Simulation summary

- orthorhombic SrZn₄Ge₂ (space group Cmmm): DFT (r2SCAN) D_calc 6.30 g/cm^3, E_hull (compound itself excluded from the hull) 66 meV per atom, cohesive energy 2.47 eV/atom, density of states at the Fermi level 0.20 per eV per atom
- monoclinic Ni₂PdSi₄ (space group C2/m): DFT (r2SCAN) D_calc 5.94 g/cm^3, E_hull (compound itself excluded from the hull) 74 meV per atom, cohesive energy 4.95 eV/atom, density of states at the Fermi level 0.27 per eV per atom
- orthorhombic La₂InGa₂ (space group Cmmm): DFT (r2SCAN) D_calc 6.66 g/cm^3, E_hull (compound itself excluded from the hull) 23 meV per atom, cohesive energy 3.92 eV/atom, density of states at the Fermi level 0.52 per eV per atom
- MgZn2As2 (space group P-3m1): optB86b-vdW D_calc 5.30 g/cm^3, E_hull (compound itself excluded from the hull) -24 meV per atom, density of states at the Fermi level 0.02 per eV per atom
- monoclinic SrCa₂AlN₃ (space group P2₁/c): DFT (r2SCAN) D_calc 3.66 g/cm^3, E_hull (compound itself excluded from the hull) 11 meV per atom, cohesive energy 4.56 eV/atom
- lukkulaisvaaraite (Ag₂Pd₁₄Te₉): DFT (r2SCAN) D_calc 9.71 g/cm^3, E_hull (compound itself excluded from the hull) 40 meV per atom, cohesive energy 3.67 eV/atom, density of states at the Fermi level 0.37 per eV per atom; vs observed: density = 9.993 g/cm³ (lukkulaisvaaraite, calculated from X-ray cell)
- monoclinic Li₄V₇O₁₂ (space group P2₁): r2SCAN+U D_calc 4.49 g/cm^3, E_hull (compound itself excluded from the hull) 29 meV per atom
- monoclinic BaAg(SO₄)₂ (space group C2/m): DFT (r2SCAN) D_calc 3.84 g/cm^3, E_hull (compound itself excluded from the hull) 25 meV per atom, cohesive energy 4.47 eV/atom
- Er2Ti2O7 (space group Fd-3m): DFT (r2SCAN) D_calc 7.14 g/cm^3, E_hull (compound itself excluded from the hull) -8 meV per atom; vs observed: density = 7000 kg/m³
- tetragonal Sr₂CaWO₆ (space group I4/m): DFT (r2SCAN) D_calc 5.94 g/cm^3, E_hull (compound itself excluded from the hull) 17 meV per atom, cohesive energy 6.11 eV/atom
- orthorhombic LiSrTa₂O₆F (space group Imma): DFT (r2SCAN) D_calc 6.64 g/cm^3, E_hull (compound itself excluded from the hull) 30 meV per atom, cohesive energy 6.63 eV/atom
- monoclinic Pb₂O₃ (space group P2₁/c): DFT (r2SCAN) D_calc 9.82 g/cm^3, E_hull (compound itself excluded from the hull) 9 meV per atom, cohesive energy 3.93 eV/atom; vs observed: density = 10.05 g/cm³ (monoclinic)
- orthorhombic B (space group Pnnm): DFT (r2SCAN) D_calc 2.57 g/cm^3, E_hull (compound itself excluded from the hull) 29 meV per atom, cohesive energy 6.16 eV/atom; vs observed: density = 2.544 g/cm³ (γ-B28); B (phase not stated): cohesive energy = 560 kJ/mol (standard enthalpy of atomisation)
- monoclinic Hf₄BN₃ (space group C2/m): DFT (r2SCAN) D_calc 13.08 g/cm^3, E_hull (compound itself excluded from the hull) 19 meV per atom, cohesive energy 7.40 eV/atom, density of states at the Fermi level 0.23 per eV per atom
- ScInTe3 (space group Cmc21): r2SCAN+rVV10 D_calc 5.46 g/cm^3, E_hull (compound itself excluded from the hull) 18 meV per atom, cohesive energy 3.79 eV/atom
- tetragonal NbVO₅ (space group P4/n): r2SCAN+U+rVV10 D_calc 4.16 g/cm^3, E_hull (compound itself excluded from the hull) -18 meV per atom
- Mo2CoBe3 (space group P63/mmc): DFT (r2SCAN) D_calc 7.16 g/cm^3, E_hull (compound itself excluded from the hull) -7 meV per atom, cohesive energy 4.82 eV/atom, density of states at the Fermi level 0.31 per eV per atom
- cubic Mg₃NiO₄ (space group Pm3̄m): r2SCAN+U D_calc 4.38 g/cm^3, E_hull (compound itself excluded from the hull) -5 meV per atom
- rhombohedral Si₅O(PO₄)₆ (space group R3̄): r2SCAN+rVV10 D_calc 2.82 g/cm^3, E_hull (compound itself excluded from the hull) -4 meV per atom, cohesive energy 5.88 eV/atom
- AgIn3As2Te2 (space group P-4m2): DFT (r2SCAN) D_calc 5.71 g/cm^3, E_hull (compound itself excluded from the hull) 11 meV per atom, cohesive energy 2.91 eV/atom
- rhombohedral HfTiCN (space group R3m): r2SCAN+rVV10 D_calc 9.61 g/cm^3, E_hull (compound itself excluded from the hull) 53 meV per atom, cohesive energy 7.58 eV/atom, density of states at the Fermi level 0.30 per eV per atom
- cubic CaIn₅O₈ (space group F4̄3m): DFT (r2SCAN) D_calc 6.18 g/cm^3, E_hull (compound itself excluded from the hull) 56 meV per atom, cohesive energy 4.59 eV/atom, density of states at the Fermi level 0.09 per eV per atom
- monoclinic Pa₃Au₄Zn₂ (space group C2/m): r2SCAN+rVV10 D_calc 14.84 g/cm^3, E_hull (compound itself excluded from the hull) -21 meV per atom, cohesive energy 4.82 eV/atom, density of states at the Fermi level 0.64 per eV per atom
- rhombohedral Mg₃Al₂Se₆ (space group R3): r2SCAN+rVV10 D_calc 3.48 g/cm^3, E_hull (compound itself excluded from the hull) 49 meV per atom, cohesive energy 3.87 eV/atom